Relaxed structures from a DFT study of Cu on Zn's site at the Se core of the 30° Shockley partial in ZnSe (F-43m)

They can include metastable forms and reference structures, such as a clean host or a free molecule. Learned potentials proposed many of the starting structures, and made any amorphous part.

The defect in the dipole's cell (CuSe288Zn287, charge +1), relaxed in r2SCAN:
576
Lattice="21.4935 -19.6491 0.9503 20.2659 19.6491 -1.1305 0 0 16.0278" pbc="T T T"
Se 11.009 9.391 -0.542
Zn 27.236 10.247 -0.518
Se 27.236 12.679 -0.472
Se 15.687 6.116 -0.387
Se 22.656 6.127 -0.355
Zn 17.999 6.926 -0.352
Zn 24.948 6.967 -0.414
Se 17.986 9.385 -0.382
Se 24.934 9.408 -0.429
Zn 13.335 10.187 -0.444
Zn 20.299 10.205 -0.377
Se 13.36 12.663 -0.439
Se 20.312 12.661 -0.352
Zn 15.691 13.463 -0.365
Zn 22.625 13.492 -0.378
Zn 22.707 3.68 -0.278
Se 22.659 15.943 -0.303
Zn 18.08 16.761 -0.266
Se 25.238 -0.423 -0.084
Zn 13.717 0.405 -0.069
Zn 27.483 0.464 -0.103
Zn 25.421 -2.88 0.11
Se 30.207 -3.622 0.225
Se 13.911 -6.96 0.31
Zn 30.189 -6.126 0.317
Zn 11.535 -2.869 0.275
Zn 9.287 -6.161 0.548
Se 9.271 -3.74 0.632
Zn 32.56 -2.913 0.571
Se 37.238 -3.719 0.661
Zn 4.707 -2.858 0.779
Se 39.701 -0.425 0.811
Se 4.788 -0.407 0.909
Se 32.776 -0.417 0.858
Zn 37.42 0.417 0.858
Zn 2.528 0.439 0.979
Zn 9.401 0.295 1.11
Se 37.587 2.865 1.057
Zn 5.109 3.698 1.213
Zn 33.085 3.79 1.201
Se 33.07 6.204 1.269
Zn 30.743 0.667 1.399
Se 9.816 2.772 1.374
Se 30.755 3.032 1.449
Zn 7.515 6.919 1.399
Se 12.165 6.055 1.529
Zn 28.409 7.025 1.458
Se 28.408 9.449 1.472
Zn 26.081 13.504 1.543
Zn 12.182 3.552 1.585
Se 26.128 6.157 1.585
Zn 14.483 6.89 1.604
Zn 21.485 6.944 1.648
Se 14.494 9.366 1.567
Se 21.465 9.394 1.624
Zn 16.814 10.184 1.619
Zn 23.771 10.224 1.582
Se 16.841 12.65 1.639
Se 23.773 12.668 1.613
Se 16.952 2.852 1.71
Se 23.89 2.857 1.734
Zn 19.248 3.669 1.735
Zn 26.152 3.722 1.656
Se 19.183 6.123 1.657
Zn 19.161 13.475 1.657
Se 19.211 15.934 1.732
Zn 21.533 16.777 1.714
Se 14.88 -0.426 1.935
Se 21.767 -0.418 1.904
Se 28.705 -0.406 1.925
Zn 17.149 0.401 1.885
Zn 24.048 0.413 1.899
Se 24.249 -16.76 2.112
Zn 19.644 -15.942 2.132
Se 19.619 -3.68 2.069
Se 26.637 -3.671 2.135
Zn 14.979 -2.869 2.113
Zn 21.919 -2.868 2.065
Se 19.705 -13.492 2.204
Se 26.659 -13.49 2.225
Zn 22.027 -12.667 2.185
Se 22.043 -10.212 2.202
Zn 17.417 -9.39 2.24
Zn 24.364 -9.402 2.218
Se 17.382 -6.948 2.21
Se 24.354 -6.94 2.18
Zn 19.687 -6.129 2.163
Zn 26.674 -6.145 2.226
Zn 28.959 -2.893 2.183
Zn 15.125 -12.641 2.288
Se 15.104 -10.209 2.318
Se 29.02 -10.247 2.311
Se 31.357 -6.944 2.342
Zn 12.752 -6.14 2.323
Se 12.706 -3.719 2.261
Zn 31.341 -9.432 2.396
Zn 10.46 -9.396 2.48
Se 10.45 -6.972 2.528
Zn 33.694 -6.177 2.51
Se 33.742 -3.695 2.578
Zn 8.129 -2.828 2.643
Zn 36.097 -2.901 2.67
Se 5.829 -3.713 2.753
Zn 40.857 0.422 2.831
Se 36.249 -0.433 2.853
Zn 6.009 0.383 2.907
Zn 34.002 0.461 2.884
Se 8.212 -0.469 3.01
Se 1.379 -0.412 2.972
Zn 36.482 3.719 3.075
Se 6.262 2.851 3.203
Se 34.157 2.887 3.184
Zn 31.911 7.016 3.289
Zn 8.659 3.533 3.382
Se 8.672 6.05 3.4
Se 29.59 6.231 3.447
Zn 29.552 3.823 3.469
Zn 10.992 6.89 3.508
Se 11.006 9.378 3.46
Zn 27.239 10.255 3.487
Se 27.241 12.686 3.528
Se 13.436 2.805 3.618
Se 15.688 6.109 3.616
Zn 24.954 6.973 3.593
Se 17.989 9.386 3.625
Se 24.939 9.414 3.578
Zn 13.331 10.183 3.561
Zn 20.301 10.208 3.629
Se 13.36 12.66 3.568
Zn 15.691 13.464 3.643
Zn 22.631 13.496 3.625
Se 27.33 2.89 3.665
Zn 15.734 3.644 3.689
Zn 22.72 3.687 3.732
Se 22.663 6.134 3.654
Zn 18 6.925 3.653
Se 20.317 12.664 3.655
Se 22.671 15.948 3.702
Zn 18.084 16.763 3.747
Se 11.455 -0.517 3.801
Se 20.436 2.857 3.752
Se 18.328 -0.416 3.905
Se 25.236 -0.422 3.924
Zn 13.662 0.334 3.938
Zn 20.607 0.409 3.902
Zn 27.482 0.465 3.903
Se 20.77 -16.774 4.129
Zn 23.099 -15.937 4.116
Se 16.157 -3.689 4.123
Se 23.112 -3.679 4.085
Zn 18.447 -2.863 4.067
Zn 25.421 -2.88 4.117
Se 23.172 -13.482 4.188
Zn 18.568 -12.663 4.217
Zn 25.501 -12.668 4.22
Se 18.568 -10.216 4.239
Se 25.528 -10.205 4.23
Zn 20.883 -9.397 4.207
Se 20.859 -6.944 4.172
Se 27.865 -6.931 4.246
Zn 16.217 -6.128 4.217
Zn 23.171 -6.137 4.175
Se 30.206 -3.619 4.232
Se 16.249 -13.488 4.282
Zn 13.946 -9.396 4.332
Zn 27.858 -9.409 4.295
Se 13.919 -6.966 4.317
Zn 30.188 -6.121 4.325
Zn 11.575 -2.846 4.304
Se 11.631 -10.21 4.462
Zn 9.29 -6.142 4.548
Se 9.284 -3.728 4.611
Zn 32.56 -2.912 4.578
Se 37.241 -3.718 4.671
Zn 4.721 -2.854 4.771
Se 39.713 -0.424 4.835
Se 4.807 -0.401 4.922
Se 32.774 -0.416 4.865
Zn 37.43 0.416 4.873
Zn 2.542 0.438 4.981
Se 37.59 2.865 5.067
Zn 5.102 3.702 5.178
Zn 33.084 3.793 5.209
Se 33.068 6.208 5.276
Zn 30.741 0.668 5.406
Se 9.902 2.78 5.423
Zn 7.51 6.932 5.364
Se 30.755 3.033 5.456
Se 12.186 6.099 5.528
Zn 28.409 7.025 5.464
Se 28.408 9.449 5.477
Zn 26.095 13.51 5.54
Zn 12.219 3.62 5.572
Se 26.128 6.158 5.593
Zn 14.506 6.911 5.607
Se 14.504 9.382 5.572
Se 21.469 9.4 5.631
Zn 16.824 10.194 5.625
Zn 23.775 10.231 5.587
Se 16.849 12.659 5.646
Se 23.784 12.678 5.618
Zn 10.271 0.295 5.682
Se 16.951 2.855 5.714
Se 23.892 2.859 5.747
Zn 19.247 3.673 5.741
Zn 26.154 3.723 5.665
Se 19.184 6.127 5.664
Zn 21.487 6.949 5.655
Zn 19.171 13.481 5.664
Se 19.229 15.941 5.741
Zn 21.555 16.781 5.721
Se 14.898 -0.43 5.933
Se 21.776 -0.417 5.927
Se 28.703 -0.405 5.933
Zn 17.161 0.406 5.897
Zn 24.055 0.415 5.913
Se 24.247 -16.759 6.114
Zn 19.647 -15.943 6.145
Se 19.622 -3.68 6.084
Se 26.636 -3.671 6.144
Zn 15 -2.866 6.131
Zn 21.921 -2.867 6.076
Se 19.706 -13.493 6.215
Se 26.657 -13.487 6.222
Zn 22.029 -12.668 6.198
Se 22.044 -10.213 6.213
Zn 17.415 -9.389 6.247
Zn 24.364 -9.402 6.23
Se 17.382 -6.947 6.221
Se 24.354 -6.94 6.189
Zn 19.687 -6.128 6.173
Zn 26.673 -6.145 6.238
Zn 28.958 -2.892 6.191
Zn 15.123 -12.637 6.298
Se 15.101 -10.205 6.332
Se 29.019 -10.239 6.306
Se 31.357 -6.945 6.347
Zn 12.765 -6.161 6.335
Se 12.733 -3.741 6.273
Zn 31.343 -9.434 6.397
Zn 10.463 -9.411 6.479
Se 10.459 -6.988 6.516
Zn 33.694 -6.177 6.516
Se 33.741 -3.696 6.584
Zn 8.171 -2.866 6.632
Zn 36.095 -2.902 6.677
Se 5.854 -3.695 6.752
Se 8.224 -0.431 6.876
Se 36.245 -0.434 6.858
Zn 40.891 0.419 6.85
Zn 6.003 0.482 6.877
Zn 33.998 0.462 6.89
Se 1.428 -0.409 7
Zn 36.481 3.719 7.082
Se 6.282 2.906 7.186
Se 34.156 2.889 7.191
Zn 8.675 3.659 7.339
Zn 31.911 7.019 7.298
Se 8.67 6.125 7.387
Zn 29.552 3.824 7.476
Se 29.59 6.232 7.454
Zn 11.009 6.909 7.514
Se 11.011 9.392 7.466
Zn 27.237 10.25 7.493
Se 27.241 12.685 7.531
Se 13.448 2.839 7.614
Se 15.691 6.12 7.625
Zn 24.951 6.972 7.601
Se 17.993 9.391 7.632
Se 24.936 9.414 7.584
Zn 13.337 10.189 7.569
Zn 20.306 10.213 7.636
Se 13.363 12.664 7.575
Zn 15.694 13.465 7.65
Zn 22.642 13.5 7.631
Se 27.331 2.89 7.674
Zn 15.753 3.658 7.702
Zn 22.712 3.685 7.741
Se 22.659 6.133 7.661
Zn 18.003 6.931 7.662
Se 20.327 12.67 7.662
Se 22.699 15.957 7.712
Se 11.51 -0.482 7.831
Se 20.425 2.856 7.763
Zn 18.086 16.761 7.75
Se 18.313 -0.416 7.927
Se 25.239 -0.422 7.936
Zn 13.744 0.405 7.927
Zn 20.594 0.408 7.918
Zn 27.484 0.465 7.913
Se 20.785 -16.776 8.14
Zn 23.115 -15.944 8.126
Se 16.154 -3.693 8.145
Se 23.114 -3.679 8.095
Zn 18.442 -2.862 8.08
Zn 25.422 -2.879 8.126
Se 23.181 -13.489 8.2
Zn 18.566 -12.662 8.225
Zn 25.512 -12.679 8.229
Se 18.567 -10.216 8.247
Se 25.533 -10.215 8.239
Zn 20.882 -9.396 8.215
Se 20.859 -6.944 8.181
Zn 16.216 -6.129 8.228
Zn 23.17 -6.136 8.184
Se 30.205 -3.622 8.238
Se 16.247 -13.489 8.289
Zn 13.942 -9.388 8.348
Zn 27.864 -9.425 8.306
Se 13.912 -6.955 8.347
Se 27.866 -6.943 8.254
Zn 30.188 -6.125 8.331
Zn 11.576 -2.873 8.262
Se 11.628 -10.206 8.472
Zn 9.302 -6.194 8.533
Se 9.309 -3.77 8.582
Zn 32.558 -2.913 8.585
Se 37.243 -3.717 8.676
Zn 4.756 -2.872 8.781
Se 39.709 -0.426 8.832
Se 32.773 -0.417 8.87
Zn 9.501 0.367 8.864
Zn 37.426 0.417 8.874
Se 4.952 -0.4 8.955
Zn 2.622 0.423 9.006
Se 37.591 2.865 9.072
Zn 5.13 3.697 9.192
Zn 33.084 3.793 9.216
Se 9.826 2.79 9.348
Se 33.067 6.208 9.283
Zn 30.742 0.669 9.413
Zn 7.529 6.909 9.404
Se 30.754 3.033 9.463
Se 12.164 6.065 9.531
Zn 28.408 7.023 9.471
Se 28.407 9.448 9.484
Zn 12.201 3.566 9.582
Se 26.127 6.157 9.6
Zn 14.485 6.892 9.617
Se 14.497 9.368 9.58
Se 21.468 9.398 9.638
Zn 16.817 10.185 9.633
Zn 23.775 10.231 9.595
Se 23.791 12.682 9.626
Zn 26.105 13.509 9.552
Se 16.925 2.842 9.73
Zn 26.152 3.721 9.672
Se 19.177 6.118 9.672
Zn 21.48 6.944 9.662
Se 16.847 12.652 9.653
Zn 19.169 13.475 9.67
Se 19.227 15.936 9.744
Zn 21.55 16.774 9.724
Se 23.889 2.856 9.753
Zn 19.224 3.661 9.753
Se 21.769 -0.419 9.939
Se 28.705 -0.407 9.941
Zn 17.082 0.381 9.901
Zn 24.049 0.412 9.922
Se 14.808 -0.428 9.958
Se 24.28 -16.77 10.125
Zn 19.649 -15.943 10.149
Se 19.621 -3.681 10.094
Zn 21.92 -2.869 10.085
Zn 14.976 -2.844 10.135
Se 19.706 -13.494 10.22
Se 26.671 -13.497 10.24
Zn 22.027 -12.668 10.202
Se 22.044 -10.214 10.218
Zn 24.364 -9.403 10.234
Se 17.382 -6.948 10.231
Se 24.355 -6.941 10.195
Zn 19.687 -6.129 10.181
Zn 26.674 -6.146 10.242
Se 26.638 -3.672 10.15
Zn 28.96 -2.894 10.198
Zn 15.123 -12.639 10.305
Se 29.023 -10.256 10.324
Se 15.103 -10.207 10.339
Zn 17.415 -9.389 10.256
Se 12.682 -3.683 10.305
Zn 31.343 -9.435 10.406
Se 31.357 -6.947 10.354
Zn 12.743 -6.118 10.351
Zn 10.462 -9.404 10.492
Se 10.446 -6.976 10.538
Zn 33.694 -6.178 10.523
Se 33.74 -3.696 10.59
Zn 8.252 -2.987 10.636
Zn 36.094 -2.902 10.681
Se 5.894 -3.684 10.765
Zn 40.882 0.421 10.838
Se 8.681 -0.568 10.94
Se 36.243 -0.434 10.861
Zn 33.997 0.462 10.895
Se 1.417 -0.414 10.976
Zn 5.867 0.519 11.022
Zn 36.481 3.718 11.087
Se 6.319 2.874 11.217
Se 34.156 2.888 11.197
Zn 31.91 7.02 11.304
Zn 8.742 3.535 11.405
Se 8.684 6.041 11.415
Zn 29.551 3.824 11.483
Se 29.588 6.232 11.461
Zn 11.005 6.893 11.521
Se 11.007 9.379 11.473
Zn 27.228 10.232 11.501
Se 27.22 12.664 11.547
Se 13.349 2.785 11.629
Se 15.67 6.088 11.629
Zn 24.945 6.963 11.607
Se 17.984 9.374 11.638
Se 24.927 9.404 11.592
Zn 13.333 10.183 11.574
Zn 20.296 10.2 11.643
Se 13.359 12.66 11.58
Zn 22.633 13.487 11.64
Se 27.33 2.888 11.679
Zn 15.659 3.611 11.698
Zn 22.705 3.678 11.746
Se 22.653 6.125 11.667
Zn 17.983 6.91 11.667
Se 20.318 12.659 11.668
Zn 15.69 13.463 11.655
Se 22.681 15.942 11.713
Se 11.004 -0.495 11.838
Se 20.418 2.848 11.766
Zn 18.082 16.761 11.753
Se 18.279 -0.419 11.926
Se 25.239 -0.424 11.941
Zn 20.566 0.401 11.921
Cu 13.859 0.491 11.928
Zn 27.483 0.464 11.919
Se 20.787 -16.776 12.142
Zn 23.118 -15.945 12.129
Se 16.141 -3.686 12.143
Se 23.115 -3.682 12.101
Zn 18.432 -2.861 12.084
Zn 25.423 -2.882 12.133
Se 23.179 -13.491 12.2
Zn 18.567 -12.664 12.23
Zn 25.505 -12.674 12.233
Se 25.531 -10.212 12.243
Zn 20.883 -9.398 12.221
Se 20.861 -6.946 12.187
Zn 16.211 -6.124 12.233
Zn 23.172 -6.139 12.19
Se 30.206 -3.622 12.246
Se 16.248 -13.49 12.295
Se 18.569 -10.218 12.253
Zn 13.939 -9.386 12.349
Zn 27.862 -9.417 12.308
Se 13.908 -6.953 12.34
Se 27.866 -6.938 12.26
Zn 30.189 -6.125 12.338
Zn 11.463 -2.901 12.313
Se 11.627 -10.205 12.481
Zn 9.278 -6.224 12.573
Zn 32.559 -2.913 12.592
Se 9.231 -3.806 12.686
Se 37.24 -3.719 12.681
Zn 4.738 -2.897 12.79
Se 39.706 -0.426 12.826
Se 32.773 -0.417 12.877
Zn 37.423 0.416 12.876
Se 4.849 -0.432 12.97
Zn 2.556 0.429 12.996
Se 37.591 2.864 13.077
Zn 5.117 3.697 13.226
Zn 33.083 3.793 13.222
Se 33.067 6.208 13.29
Zn 30.741 0.668 13.419
Zn 7.52 6.922 13.387
Se 9.898 2.796 13.489
Se 30.754 3.033 13.47
Zn 28.407 7.02 13.479
Se 28.405 9.444 13.492
Zn 12.225 3.634 13.603
Se 12.18 6.109 13.552
Se 26.125 6.154 13.606
Zn 14.503 6.909 13.621
Se 14.501 9.38 13.586
Se 21.459 9.388 13.646
Zn 16.821 10.19 13.638
Zn 23.765 10.218 13.605
Se 23.771 12.665 13.637
Zn 26.083 13.489 13.571
Se 16.91 2.836 13.718
Zn 26.151 3.719 13.678
Se 19.169 6.11 13.677
Zn 21.473 6.935 13.669
Se 16.845 12.654 13.658
Zn 19.166 13.476 13.676
Se 19.218 15.936 13.748
Zn 21.541 16.775 13.731
Se 23.888 2.854 13.757
Zn 19.212 3.652 13.75
Se 14.739 -0.442 13.914
Se 21.766 -0.422 13.933
Se 28.705 -0.407 13.947
Zn 17.033 0.377 13.891
Zn 24.046 0.411 13.923
Zn 10.236 0.361 13.965
Se 24.267 -16.77 14.128
Se 19.618 -3.683 14.094
Zn 14.969 -2.856 14.14
Zn 21.917 -2.871 14.088
Zn 19.649 -15.943 14.153
Se 19.706 -13.494 14.225
Se 26.665 -13.495 14.234
Zn 22.028 -12.669 14.207
Se 22.045 -10.215 14.224
Zn 24.365 -9.404 14.242
Se 17.381 -6.948 14.232
Se 24.356 -6.942 14.202
Zn 19.686 -6.13 14.185
Se 26.639 -3.674 14.158
Zn 28.96 -2.894 14.205
Zn 15.122 -12.639 14.309
Se 15.102 -10.207 14.34
Se 29.021 -10.248 14.32
Zn 17.415 -9.389 14.26
Zn 12.739 -6.137 14.347
Zn 26.675 -6.148 14.251
Se 12.68 -3.702 14.28
Zn 31.345 -9.438 14.413
Se 31.357 -6.949 14.361
Zn 10.461 -9.414 14.506
Zn 33.694 -6.179 14.53
Se 10.447 -6.99 14.558
Se 33.74 -3.697 14.597
Zn 8.127 -2.871 14.714
Zn 36.094 -2.902 14.688
Se 5.826 -3.72 14.788
Zn 40.863 0.421 14.843
Se 36.245 -0.434 14.867
Zn 33.998 0.461 14.902
Se 8.174 -0.455 14.974
Se 1.389 -0.413 14.98
Zn 5.975 0.477 14.991
Zn 36.48 3.718 15.092
Se 6.274 2.905 15.23
Se 34.156 2.887 15.203
Zn 31.911 7.017 15.314
Zn 8.666 3.659 15.415
Se 8.666 6.125 15.417
Zn 29.552 3.822 15.49
Se 29.589 6.23 15.469
Zn 11.006 6.907 15.543
Se 13.441 2.841 15.646
Se 27.33 2.889 15.686
Zn 15.748 3.655 15.715
Se 20.419 2.851 15.765
Se 18.282 -0.418 15.902
Zn 20.571 0.402 15.911
Se 11.452 -0.444 15.978
Se 20.779 -16.776 16.149
Zn 23.111 -15.942 16.139
Se 16.144 -3.693 16.14
Se 23.114 -3.681 16.106
Zn 18.433 -2.861 16.085
Se 23.179 -13.487 16.206
Zn 18.566 -12.663 16.236
Zn 25.511 -12.679 16.243
Se 25.533 -10.215 16.25
Zn 20.883 -9.398 16.226
Se 20.86 -6.946 16.192
Zn 16.213 -6.131 16.236
Zn 23.171 -6.137 16.196
Se 16.248 -13.49 16.299
Se 18.568 -10.217 16.258
Zn 27.864 -9.426 16.318
Se 27.867 -6.943 16.268
Zn 13.942 -9.391 16.353
Se 11.629 -10.21 16.492
